Simulation summary

Compound  Case  Theory  Remark  IR band intensity per simulation cell (electric field along the surface normal) [km/mol]
α-cristobalite SiO2(101) surface with 4.9 single silanol groups per nm²  band of the symmetric Ru-C stretch of C bonded to O and Ru (mixed with the skeletal bend at CH bonded to two C and Ru; skeletal bend at C bonded to O and Ru; one mode per cell) at the reacting site after the step Ru(chd)(CO)3 → Ru(chd)(CO)2* + CO (chd = 1,3-cyclohexadiene), A_cell = 1.6 nm²  r2SCAN+rVV10  not checked against measurements; the product may have lower forms  0.3